Fe2BaSi2 (I4/mmm), (101) facet, 7.6 Å film by HSE06 => calculated band-gap energy 0.0 eV
ScCeSb (I4/mmm), neutral v_Sc, 30-atom cell by PBEsol => mean outward displacement of first-shell atoms from the defect site -0.168 Å, greatest distance moved by any host atom 0.508 Å
LaIr2SiGe (I212121) by r²SCAN => atomic volume 18 Å3/atom
ZnAuCa4 (P4/mmm) by optB88-vdW => density of states N(E) averaged over approximately E_F ± 0.2 eV 0.814 states/eV per atom
Ge3C2 (Imm2), (110) surface, 8.1 Å film by HSE06 (remark: doubtful: it includes the strain energy of another functional's geometry) => specific surface energy 1.9 J/m^2
PtNi (C2/m), neutral v_Ni (next to 4 Ni and 8 Pt), 32-atom cell, Ni-rich by HSE06 (remark: doubtful: it includes the strain energy of another functional's geometry) => defect formation energy 1.1 eV
nickel selenite (Pnma), (100) facet, 8.8 Å film by PBEsol+DMFT (remark: not the ground state) => largest local d moment surviving at long times in the paramagnet 1.894 μ_B, maximum short-time (τ = 0) d-shell moment 1.924 μ_B
NiRu5 (R32) by PBEsol => B_0 328 GPa
Nb2O5 (P21/m) by LDA (remark: doubtful: it includes the strain energy of another functional's geometry) => formation enthalpy -3.0 eV atom⁻¹; vs measured: Nb2O5 (phase not stated): formation enthalpy -1903.3 kJ/mol
Li2Ba2ZrS5 (C2/m), Pt substituting for Li, 1 in 6 by PBEsol => substitution energy 2.8 eV
MnScGe (P4/nmm) by PBEsol => B_0 118 GPa
As5P3 (P1) by vdW-DF2 => B_0 24 GPa
CdIn4As4Se (R3m), (11-20) surface, 6.5 Å film by PET-OMAD-S (machine-learned potential) => specific surface energy 0.5 J/m^2
In4SnMgSe8 (R3m), neutral Sn_Se (next to 3 In and 1 Mg), 28-atom cell, from the pure elements by r2SCAN+SOC (remark: doubtful: it includes the strain energy of another functional's geometry) => defect formation energy 2.6 eV
AlMn2Si (P4/mmm), neutral v_Al, 32-atom cell, from the pure elements by r2SCAN+rVV10 (remark: doubtful: it includes the strain energy of another functional's geometry) => defect formation energy 0.9 eV
MgAuIn (F-43m), (110) surface, 4.5 Å film by PBEsol => specific surface energy 0.9 J/m^2
PtSi2 (Pnnm), Sn substituting for Pt, 1 in 8 by vdW-DF-C09 => density of states N(E) averaged over approximately E_F ± 0.4 eV 0.281 states/eV per atom
W8Ge2GaSi13 (I4mm), close pair by optB88-vdW (remark: doubtful: it includes the strain energy of another functional's geometry) => pairwise interaction energy ΔE_int (positive = repulsive) 0.139 eV
Hf2Se3 (R-3), S_Se, 8.33% S by PBEsol => density of states N(E) averaged over approximately E_F ± 0.4 eV 0.399 states/eV per atom
Ag3Co4Ir (P3m1), (11-20) facet, 6.7 Å film by HSE06 => calculated band-gap energy 0.0 eV
Fe2Zr4As3 (Amm2) by HSE06 (remark: doubtful) => atomic volume 18 Å3/atom
GdBaO3 (R-3c), (10-10) facet, 7.1 Å film by HSE12s (remark: doubtful: this k-mesh is coarse for a metal) => electron affinity χ 3.4 eV
MgYCo2Cu2 (Imm2) by LAK => total magnetic moment per atom 0.4 μB per atom
PdAuAg4 (C2/m), (010) surface, 8.1 Å film by LDA (remark: doubtful: it includes the strain energy of another functional's geometry) => specific surface energy 1.5 J/m^2